Crystal, Symmetry, Case, Functional, Result, expt.
CsCoS2, Immm, -, DFT (r2SCAN), cell length a 5.369 angstrom; b 7.181 angstrom; cell length c 12.14 angstrom; density 3.633 g/cm^3; mean nearest-neighbour (NN) spacing 2.536 angstrom; min. Co–1NN distance 2.210 angstrom, -
Hf2CrMn, Fm-3m, -3% strain applied along the [111] axis, DFT (PBEsol), cell length a 6.317 angstrom; density 12.24 g/cm^3; mean nearest-neighbour (NN) spacing 2.659 angstrom; min. Cr–1NN distance 2.666 angstrom; d_max from Cr to its first coordination shell 2.758 angstrom; average Poisson strain 1.041 %, -
RhSbS, Pmn21, +1.5% uniaxial strain along [100], DFT (r2SCAN), cell length a 3.873 angstrom; b 4.945 angstrom; cell length c 6.066 angstrom; density 7.337 g/cm^3; mean nearest-neighbour (NN) spacing 2.459 angstrom; min. Sb–1NN distance 2.521 angstrom, "unstrained RhSbS (pyrite-type derivative): density = 7.79 g/cm³ (298 K, ordered, X-ray density)"
ordered Ag2GeS2Te0.5Se0.5, Cm, ε_biax = +1% in the (001) plane, DFT (r2SCAN), cell length a 7.249 angstrom; b 12.08 angstrom; cell length c 6.739 angstrom; density 5.130 g/cm^3; mean nearest-neighbour (NN) spacing 2.369 angstrom; min. Ag–1NN distance 2.522 angstrom, -
BaYBi, I4/mmm, -, DFT (r2SCAN), cell length a 4.988 angstrom; cell length c 18.29 angstrom; density 6.353 g/cm^3; mean nearest-neighbour (NN) spacing 3.437 angstrom, -
DyTi2InGa3, Fmm2, -, DFT (PBEsol), cell length a 5.456 angstrom; b 9.771 angstrom; cell length c 9.548 angstrom; density 7.597 g/cm^3; mean nearest-neighbour (NN) spacing 2.737 angstrom; min. Ti–1NN distance 2.728 angstrom, -
Mg2Fe2Ge2N, C2/m, ε_biax = +0.5% in the (010) plane, DFT (r2SCAN), cell length a 10.46 angstrom; b 3.707 angstrom; cell length c 6.511 angstrom; density 5.345 g/cm^3; mean nearest-neighbour (NN) spacing 2.077 angstrom; min. N–1NN distance 1.719 angstrom, -
MnFePtNi, Pmmm, -, DFT (PBEsol), cell length a 3.643 angstrom; b 3.666 angstrom; cell length c 3.692 angstrom; density 12.28 g/cm^3; mean nearest-neighbour (NN) spacing 2.584 angstrom; min. Pt–1NN distance 2.584 angstrom, -
Bi3S4, R-3m, ε_biax = +1.6% in the (0001) plane, r2SCAN+D3(BJ), cell length a 4.255 angstrom; cell length c 35.33 angstrom; density 6.790 g/cm^3; mean nearest-neighbour (NN) spacing 2.796 angstrom; min. Bi–1NN distance 2.740 angstrom; d_max from Bi to its first coordination shell 2.871 angstrom, -
SiCl3, R-3, ε_biax = -0.8% in the (0001) plane, HSE06+D3, cell length a 6.363 angstrom; cell length c 21.28 angstrom; density 1.795 g/cm^3; mean nearest-neighbour (NN) spacing 2.027 angstrom; min. Cl–1NN distance 2.027 angstrom; d_max from Cl to its first coordination shell 2.027 angstrom, -
In3S4, Cmmm, -3% strain applied along the [010] axis, DFT (r2SCAN), cell length a 7.867 angstrom; b 10.34 angstrom; cell length c 3.863 angstrom; density 4.995 g/cm^3; mean nearest-neighbour (NN) spacing 2.596 angstrom; min. S–1NN distance 2.590 angstrom, -
Ti8CoPd3, P4/mmm, -, DFT (PBEsol), cell length a 3.035 angstrom; cell length c 19.68 angstrom; density 6.970 g/cm^3; mean nearest-neighbour (NN) spacing 2.676 angstrom; min. Co–1NN distance 2.583 angstrom; d_max from Co to its first coordination shell 2.583 angstrom, -